CaCdBiF (space group P4/nmm, #129)
functional: PET-MAD-S 1.6 (machine-learned potential)
formation energy per atom: -1.76 eV atom⁻¹

K2CuGaCl6 (space group Fm-3m)
functional: SevenNet-0 (machine-learned potential)
formation energy per atom: -1.37 eV atom⁻¹

Pt$_3$TeSe$_3$S$_2$ (space group R3, #146)
functional: PET-OMAD-S (machine-learned potential)
formation energy per atom: -0.39 eV atom⁻¹

HfSnSe4 (space group Cmmm)
functional: DFT-PBE
formation energy per atom: -0.66 eV atom⁻¹

Er$_4$Gd$_2$Zn$_2$Si$_7$ (space group C2/m, #12)
functional: PBE+U
formation energy per atom: -0.62 eV atom⁻¹

HfTi3S8 (space group Cm)
functional: r2SCAN+D3(BJ)
remark: doubtful: it includes the strain energy of another functional's geometry
formation energy per atom: -1.50 eV atom⁻¹

NaLaHf$_2$O$_6$ (space group Fm-3m, #225)
functional: SevenNet-l3i5 (machine-learned potential)
formation energy per atom: -3.18 eV atom⁻¹

LiCuI2 (space group P4/mmm)
functional: DFT-PBEsol
formation energy per atom: -0.71 eV atom⁻¹